Within HSE06-D3(BJ)//r²SCAN+rVV10, tetrakis(dimethylamido)molybdenum adsorbed on wurtzite CoO(0001) with 5.7 bridging OH per nm² (a model of cobalt's native oxide) (1.40 nm² cell) (remark: not checked against measurements; an electron probably moves on adsorption; includes a rearrangement of the surface) is found to have a molecular ΔE_ads (negative for binding) of -1.24 eV. Within r²SCAN+rVV10, H2 adsorbed on AlN(0001), with NH2 on three in four of the top Al atoms and NH3 on the rest, carrying the product of N-H* + MoO2Cl2 → N-MoO2Cl* + HCl (1.00 nm² cell) (remark: not checked against measurements; the polar slab has an unscreened field; the precursor's own reaction is doubtful; the reference surface relaxed to a lower form) is found to have a molecular ΔE_ads (negative for binding) of -0.09 eV.